DFT results

aqueous cleavage of the Si-O bond of Si(OSi(OH)3)F2-OSi(OH)3 (a cluster model of SiO2) by HF with H3O⁺, associative route in 1 M pre-associated etchant with 3 extra explicit solvent waters, an alternative to the lowest-lying route located by ωB97M-V/SMD//B3LYP-D4 (remark: this method missed its lab check) -> activation free energy at 25 °C (largest rise from the reactants or any earlier minimum) 46.8 kJ/mol
reaction SiH2(OH)-SiH(SiH3)2 + H2O (Si-Si cleavage, aqueous, Si cluster model), 3 additional explicit water molecules, pure water, direct pathway without an adduct by PBE0-D3(BJ)/SMD//B3LYP-D4 (remark: this method missed its lab check) -> activation free energy at 25 °C (largest rise from the reactants or any earlier minimum) 79.3 kJ/mol, common logarithm of the transition-state theory (TST) rate per bond per second in pure water at 25 °C -1.1
neutral aqueous hydrolysis of Ga(OH)2(H2O)–AsH2 (a cluster mimicking GaAs) at the Ga–As bond, 1 further explicit water, in pure water, hydrolysis by r2SCAN-D4/SMD//B3LYP-D4 (remark: this method missed its lab check; the metal has fewer neighbors than in many solids, so may react far more easily than its film; the metal may hold too few waters; ωB97M-V's barriers on metals are below measured ones) -> activation free energy at 25 °C (largest rise from the reactants or any earlier minimum) 64.0 kJ/mol, common logarithm of the transition-state theory (TST) rate per bond per second in pure water at 25 °C 1.6
aqueous cleavage of the Si-O bond of SiF2-O in the ring SiF2O(SiH2O)2 (a cluster model of strained SiO2) by water, microsolvated by 3 additional waters, in pure water, associative channel, not the lowest located by LC-ωPBE-D3(BJ)/SMD//B3LYP-D4 (remark: this method missed its lab check) -> activation free energy at 25 °C (largest rise from the reactants or any earlier minimum) 38.6 kJ/mol
aqueous cleavage of the Si-H bond of Si(OSiH3)2(SiH3)-H (a cluster model of silicon's native oxide) by F⁻, 3 additional explicit water molecules, 1 M etchant, associative mechanism by DLPNO-CCSD(T)/CBS//B3LYP-D4 plus ωB97M-V/SMD solvation (remark: this method missed its lab check) -> activation free energy at 25 °C (largest rise from the reactants or any earlier minimum) 83.2 kJ/mol, log10 of the pseudo-first-order Eyring rate constant per bond in s⁻¹ at 25 °C and 1 mol/L etchant -1.8
the aqueous cleavage of the Si-O bond of Si(OSiH3)2F-OSiH3 (a cluster model of SiO2) by water (helped by NH3), 3 further explicit waters, etchant at 1 mol/L, an alternative to the lowest path found, associative path by ωB97M-V/SMD//B3LYP-D4 (remark: this method missed its lab check) -> activation free energy at 25 °C (largest rise from the reactants or any earlier minimum) 55.7 kJ/mol
aqueous Si–O hydrolysis (cluster: Si(OSiH3)F2-OSiH3, model for: SiO2, reagent: H2O, assisting species: HF), plus 3 explicit H2O, etchant conc. 1 M, proceeding associatively on a path other than the lowest found by PBE0-D3(BJ)/SMD//B3LYP-D4 (remark: this method missed its lab check) -> activation free energy at 25 °C (largest rise from the reactants or any earlier minimum) 63.5 kJ/mol
rupture of the silicon–carbon bond of the low-k organosilicate model compound SiF3-CH3 by the OH⁻ anion in an aqueous medium, 4 additional explicit water molecules, 1 M etchant, associative mechanism by PBE0-D3(BJ)/SMD//B3LYP-D4 (remark: this method missed its lab check) -> activation free energy at 25 °C (largest rise from the reactants or any earlier minimum) 134.7 kJ/mol, log10 of the pseudo-first-order Eyring rate constant per bond in s⁻¹ at 25 °C and 1 mol/L etchant -10.8
neutral aqueous hydrolysis of SiHF2–GeH3 (a cluster mimicking SiGe) at the Si–Ge bond, microsolvated by 3 additional waters, in pure water, associative channel, not the lowest located by DLPNO-CCSD(T)/CBS//B3LYP-D4 plus ωB97M-V/SMD solvation (remark: this method missed its lab check; ωB97M-V's barriers for Ge and SiGe are far above those from measured etch rates) -> activation free energy at 25 °C (largest rise from the reactants or any earlier minimum) 79.1 kJ/mol
silicon–carbon bond scission by the OH⁻ ion in water for SiC or SiCO modeled as the cluster Si(OH)3-CH(SiH3)2, 3 additional explicit water molecules, 1 M etchant, associative mechanism by ωB97M-V/C-PCM//B3LYP-D4 (remark: this method missed its lab check) -> activation free energy at 25 °C (largest rise from the reactants or any earlier minimum) 71.1 kJ/mol, log10 of the pseudo-first-order Eyring rate constant per bond in s⁻¹ at 25 °C and 1 mol/L etchant 0.3
aqueous Ga-Sb scission with H3PO4 as the etching species (Ga(OH)2(H2O)-SbH2 cluster for GaSb), 3 added explicit waters, c(etchant) = 1 mol/L, via initial addition of the new group to the metal by PBE0-D3(BJ)/SMD//B3LYP-D4 (remark: this method missed its lab check; the metal has fewer neighbors than in many solids, so may react far more easily than its film; the metal may hold too few waters; ωB97M-V's barriers on metals are below measured ones) -> activation free energy at 25 °C (largest rise from the reactants or any earlier minimum) 82.7 kJ/mol, log10 of the pseudo-first-order Eyring rate constant per bond in s⁻¹ at 25 °C and 1 mol/L etchant -1.7
aqueous cleavage of the Si-Si bond of Si(BH3⁻)(SiH3)(OH)-SiH3 (a cluster model of silicon with boron) by HF, explicit solvation by 3 extra waters, 1 molar etchant, direct channel, not via an adduct by DLPNO-CCSD(T)/CBS//B3LYP-D4 plus ωB97M-V/SMD solvation (remark: this method missed its lab check) -> activation free energy at 25 °C (largest rise from the reactants or any earlier minimum) 111.8 kJ/mol, log10 of the pseudo-first-order Eyring rate constant per bond in s⁻¹ at 25 °C and 1 mol/L etchant -6.8
wet-chemical oxidation of the Ge-H bond in Ge(GeH3)3-H (cluster model for Ge) with aqueous PAA (peracetic acid), +3 explicit H2O, 1 M etchant, 1-step oxidation by ωB97M-V/SMD//B3LYP-D4 (remark: this method missed its lab check; B3LYP-D4 and ωB97M-V disagree, so the saddle may be misplaced; probably too high, as this functional overestimates saddles with a long O-O bond; ωB97M-V's barriers for Ge and SiGe are far above those from measured etch rates) -> activation free energy at 25 °C (largest rise from the reactants or any earlier minimum) 117.7 kJ/mol, log10 of the pseudo-first-order Eyring rate constant per bond in s⁻¹ at 25 °C and 1 mol/L etchant -7.8, Eyring log(k2/M⁻¹ s⁻¹) per bond at 25 °C and infinite dilution -7.8
the aqueous cleavage of the Ti-O bond of Ti(OH)3-OSi(OH)3 (a cluster model of a silicate of Ti) by H3PO4, 3 further explicit waters, etchant at 1 mol/L, a path on which the metal first binds the new group by ωB97M-V/SMD//B3LYP-D4 (remark: this method missed its lab check; the metal has fewer neighbors than in many solids, so may react far more easily than its film; the metal may hold too few waters; ωB97M-V's barriers on metals are below measured ones; forms with a further bridge, which can be much lower, were left out) -> maximum Gibbs energy rise from the reactants or any on- or off-path minimum to a later transition state at 25 °C 48.4 kJ/mol, log10 of the pseudo-first-order Eyring rate constant per bond in s⁻¹ at 25 °C and 1 mol/L etchant 4.3
wet chemical oxidation of the Si-Si bond of Si(OH)3-SiH3 (Si cluster model) with aqueous H2O2, 6 extra explicit H2O, [etchant] = 1 M, multistep oxidation, not the lowest path found by r2SCAN-D4/SMD//B3LYP-D4 (remark: this method missed its lab check) -> activation free energy at 25 °C (largest rise from the reactants or any earlier minimum) 57.0 kJ/mol
the aqueous cleavage of the Si-O bond of SiF2-O in the ring SiF2O(SiH2O)3 (a cluster model of SiO2) by F⁻, 3 further explicit waters, etchant at 1 mol/L, associative path by PBE0-D3(BJ)/SMD//B3LYP-D4 (remark: this method missed its lab check) -> activation free energy at 25 °C (largest rise from the reactants or any earlier minimum) 48.3 kJ/mol, log10 of the pseudo-first-order Eyring rate constant per bond in s⁻¹ at 25 °C and 1 mol/L etchant 4.3
aqueous-phase reaction of HF2⁻ with SiH2(SiH3)-SiH3 (Si cluster model) that breaks the Si-Si bond, plus 3 explicit H2O, etchant conc. 1 M, proceeding associatively on a path other than the lowest found by PBE0-D3(BJ)/SMD//B3LYP-D4 (remark: this method missed its lab check) -> activation free energy at 25 °C (largest rise from the reactants or any earlier minimum) 117.2 kJ/mol
silicon–carbon bond scission by the OH⁻ ion in water for SiC or SiCO modeled as the cluster Si(OH)3-CH2SiH3, 3 additional explicit water molecules, 1 M etchant, associative mechanism by ωB97M-V/C-PCM//B3LYP-D4 (remark: this method missed its lab check) -> activation free energy at 25 °C (largest rise from the reactants or any earlier minimum) 88.7 kJ/mol, log10 of the pseudo-first-order Eyring rate constant per bond in s⁻¹ at 25 °C and 1 mol/L etchant -2.8
the aqueous cleavage of the Hf-N bond of Hf(NH2)3-NHHf(NH2)3 (a cluster model of a nitrogen-rich nitride of Hf) by HF2⁻, 3 further explicit waters, etchant at 1 mol/L, a path on which the metal first binds the new group by PBE0-D3(BJ)/SMD//B3LYP-D4 (remark: this method missed its lab check; the metal has fewer neighbors than in many solids, so may react far more easily than its film; the metal may hold too few waters; ωB97M-V's barriers on metals are below measured ones; forms with a further bridge, which can be much lower, were left out) -> activation free energy at 25 °C (largest rise from the reactants or any earlier minimum) 48.8 kJ/mol, log10 of the pseudo-first-order Eyring rate constant per bond in s⁻¹ at 25 °C and 1 mol/L etchant 4.2
aqueous cleavage of the Si-O bond of Si(OH)2-O in the ring Si(OH)2O(Si(OH)2O)3 (a cluster model of SiO2) by OH⁻, 3 additional explicit water molecules, 1 M etchant, associative mechanism by ωB97M-V/C-PCM//B3LYP-D4 (remark: this method missed its lab check) -> activation free energy at 25 °C (largest rise from the reactants or any earlier minimum) 48.7 kJ/mol, log10 of the pseudo-first-order Eyring rate constant per bond in s⁻¹ at 25 °C and 1 mol/L etchant 4.3
aqueous cleavage of the B-O bond of B(OH)2-OH by H2O2 (keeping its O-O bond), 3 additional explicit water molecules, 1 M etchant, associative mechanism by PBE0-D3(BJ)/SMD//B3LYP-D4 (remark: this method missed its lab check) -> activation free energy at 25 °C (largest rise from the reactants or any earlier minimum) 56.9 kJ/mol, log10 of the pseudo-first-order Eyring rate constant per bond in s⁻¹ at 25 °C and 1 mol/L etchant 2.8
neutral Si–N hydrolysis of Si(NH2)F2-NHSiH3 (Si3N4 cluster model) in water, microsolvated by 3 additional waters, in pure water, associative channel, not the lowest located by DLPNO-CCSD(T)/CBS//B3LYP-D4 plus ωB97M-V/SMD solvation (remark: this method missed its lab check; the vibrations don't confirm a saddle; ωB97M-V's Si-N barriers are far below those from measured etch rates) -> activation free energy at 25 °C (largest rise from the reactants or any earlier minimum) 81.1 kJ/mol
Si-N bond scission by aqueous H3PO4 in Si(NH2)2F-NHSiH3 (a model cluster for Si3N4), 3 additional explicit water molecules, 1 M etchant, associative mechanism by DLPNO-CCSD(T)/CBS//B3LYP-D4 plus ωB97M-V/SMD solvation (remark: this method missed its lab check; probably overstates the barrier, as another protonated group would leave first; ωB97M-V's Si-N barriers are far below those from measured etch rates) -> activation free energy at 25 °C (largest rise from the reactants or any earlier minimum) 29.1 kJ/mol, log10 of the pseudo-first-order Eyring rate constant per bond in s⁻¹ at 25 °C and 1 mol/L etchant 7.7
the aqueous cleavage of the Ge-Si bond of Ge(OH)2F-SiH3 (a cluster model of SiGe) by water, 3 further explicit waters, in pure water, an alternative to the lowest path found, associative path by ωB97M-V/SMD//B3LYP-D4 (remark: this method missed its lab check; the vibrations don't confirm a saddle; ωB97M-V's barriers for Ge and SiGe are far above those from measured etch rates) -> activation free energy at 25 °C (largest rise from the reactants or any earlier minimum) 187.4 kJ/mol
reaction SiH(SiH3)(OH)-SiH3 + HF (Si-Si cleavage, aqueous, Si cluster model), 3 additional explicit water molecules, 1 M etchant, associative mechanism by ωB97M-V/C-PCM//B3LYP-D4 (remark: this method missed its lab check) -> activation free energy at 25 °C (largest rise from the reactants or any earlier minimum) 96.1 kJ/mol, log10 of the pseudo-first-order Eyring rate constant per bond in s⁻¹ at 25 °C and 1 mol/L etchant -4.1
aqueous Si-O scission with H2SO4 as the etching species (Si(OH)3-OSiH3 cluster for SiO2), associative mechanism, 3 additional explicit waters, preformed etchant complex at 1 mol/L by ωB97M-V/SMD//B3LYP-D4 (remark: this method missed its lab check) -> activation free energy at 25 °C (largest rise from the reactants or any earlier minimum) 65.8 kJ/mol, log10 of the pseudo-first-order Eyring rate constant per bond in s⁻¹ at 25 °C and 1 mol/L preassociated etchant 1.3
aqueous Si–N hydrolysis (cluster: Si(NH2)3-N(CH3)2, model for: SiCN, reagent: H2O, assisting species: H3PO4), 3 additional explicit water molecules, 1 M etchant, associative mechanism by r2SCAN-D4/SMD//B3LYP-D4 (remark: this method missed its lab check; probably overstates the barrier, as another protonated group would leave first; ωB97M-V's Si-N barriers are far below those from measured etch rates) -> maximum Gibbs energy rise from the reactants or any on- or off-path minimum to a later transition state at 25 °C 81.6 kJ/mol, log10 of the pseudo-first-order Eyring rate constant per bond in s⁻¹ at 25 °C and 1 mol/L etchant -1.5
bond-cleaving attack of HF, accompanied by AcOH, on the Si–N bond of the Si3N4 cluster model Si(NH2)3-N(SiH3)2 in water, associative route in 1 M pre-associated etchant with 3 extra explicit solvent waters, an alternative to the lowest-lying route located by PBE0-D3(BJ)/SMD//B3LYP-D4 (remark: this method missed its lab check; ωB97M-V's Si-N barriers are far below those from measured etch rates) -> activation free energy at 25 °C (largest rise from the reactants or any earlier minimum) 86.0 kJ/mol
aqueous cleavage of the Si-N bond of Si(SiH3)(NH2)2-NHSiH3 (a cluster model of silicon-rich nitride) by HF2⁻, plus 3 explicit H2O, etchant conc. 1 M, proceeding associatively on a path other than the lowest found by ωB97M-V/SMD//B3LYP-D4 (remark: this method missed its lab check; ωB97M-V's Si-N barriers are far below those from measured etch rates) -> activation free energy at 25 °C (largest rise from the reactants or any earlier minimum) 84.7 kJ/mol
Si–Si cleavage step in silicon wet etching by aqueous OH⁻ with N(CH3)4⁺ (cluster model Si(SiH3)F2-SiH3), associative mechanism, 3 additional explicit waters, preformed etchant complex at 1 mol/L by PBE0-D3(BJ)/SMD//B3LYP-D4 (remark: this method missed its lab check) -> activation free energy at 25 °C (largest rise from the reactants or any earlier minimum) 42.1 kJ/mol, log10 of the pseudo-first-order Eyring rate constant per bond in s⁻¹ at 25 °C and 1 mol/L preassociated etchant 5.4
the aqueous cleavage of the Ga-N bond of Ga(OH)2(H2O)-NHGa(OH)2(H2O) (a cluster model of GaN) by H3PO4, 3 further explicit waters, etchant at 1 mol/L, a path on which the metal first binds the new group by ωB97M-V/SMD//B3LYP-D4 (remark: this method missed its lab check; the metal has fewer neighbors than in many solids, so may react far more easily than its film; the metal may hold too few waters; ωB97M-V's barriers on metals are below measured ones; forms with a further bridge, which can be much lower, were left out) -> activation free energy at 25 °C (largest rise from the reactants or any earlier minimum) 69.5 kJ/mol, log10 of the pseudo-first-order Eyring rate constant per bond in s⁻¹ at 25 °C and 1 mol/L etchant 0.6
the aqueous cleavage of the Si-O bond of Si(OH)3-OSiH3 (a cluster model of SiO2) by H2PO4⁻, 3 further explicit waters, etchant at 1 mol/L, associative path by ωB97M-V/SMD//B3LYP-D4 (remark: this method missed its lab check) -> activation free energy at 25 °C (largest rise from the reactants or any earlier minimum) 61.8 kJ/mol, log10 of the pseudo-first-order Eyring rate constant per bond in s⁻¹ at 25 °C and 1 mol/L etchant 2.0, Eyring log(k2/M⁻¹ s⁻¹) per bond at 25 °C and infinite dilution 2.0